Simulation summary

Task: estimate the r²SCAN+rVV10 result for SnReO4Cl [Pmn2_1].
Answer: principal EFG component V_zz at the Cl site 8.47 ×10²¹ V/m², η_Q(Cl) 0.57, Cl quadrupolar coupling constant C_Q (absolute value) 16.7 MHz and highest-frequency Cl NQR line 8.81 MHz

Task: estimate the r²SCAN result for Mo4InGaC2 [P-6m2].
Answer: principal EFG component V_zz at the In site -20.4 ×10²¹ V/m², η_Q(In) 0.00, In quadrupolar coupling constant C_Q (absolute value) 381 MHz, highest-frequency In NQR line 63.5 MHz, principal EFG component V_zz at the Ga site -11.6 ×10²¹ V/m² and η_Q(Ga) 0.00

Q: What does r²SCAN give for La2HfRh4As3 [P-4m2]?
A: The principal EFG component V_zz at the La site is 2.93 ×10²¹ V/m², the η_Q(La) is 0.73, the La quadrupolar coupling constant C_Q (absolute value) is 14.6 MHz, the highest-frequency La NQR line is 2.95 MHz, the principal EFG component V_zz at the Hf site is 10.5 ×10²¹ V/m² and the η_Q(Hf) is 0.00.

Q: What does r²SCAN+rVV10 give for Na5InI6 [C2/m]?
A: The principal EFG component V_zz at the In site is 0.53 ×10²¹ V/m², the η_Q(In) is 0.28, the In quadrupolar coupling constant C_Q (absolute value) is 9.91 MHz and the highest-frequency In NQR line is 1.64 MHz.

Task: estimate the r²SCAN result for LaAl4Am3O12 [C2].
Answer: principal EFG component V_zz at the La site 6.82 ×10²¹ V/m², η_Q(La) 0.73, La quadrupolar coupling constant C_Q (absolute value) 34.0 MHz and highest-frequency La NQR line 6.87 MHz

Q: What does r²SCAN give for AgZnF6 [R-3]?
A: The principal EFG component V_zz at the Ag site is -14.8 ×10²¹ V/m², the η_Q(Ag) is 0.24, the principal EFG component V_zz at the Zn site is -3.71 ×10²¹ V/m², the η_Q(Zn) is 0.43, the Zn quadrupolar coupling constant C_Q (absolute value) is 10.9 MHz and the highest-frequency Zn NQR line is 3.17 MHz.

Task: estimate the r²SCAN result for Ag4SbS5 [I4/m].
Answer: principal EFG component V_zz at the Ag site 2.66 ×10²¹ V/m², η_Q(Ag) 0.21, principal EFG component V_zz at the Sb site 12.6 ×10²¹ V/m², η_Q(Sb) 0.00, Sb quadrupolar coupling constant C_Q (absolute value) 165 MHz and highest-frequency Sb NQR line 49.5 MHz

Q: What does r²SCAN give for Mg6Pd10Cu [P-31m]?
A: The principal EFG component V_zz at the Mg site is 0.58 ×10²¹ V/m², the η_Q(Mg) is 0.21, the Mg quadrupolar coupling constant C_Q (absolute value) is 2.79 MHz, the highest-frequency Mg NQR line is 0.831 MHz, the principal EFG component V_zz at the Cu site is -0.28 ×10²¹ V/m² and the η_Q(Cu) is 0.00.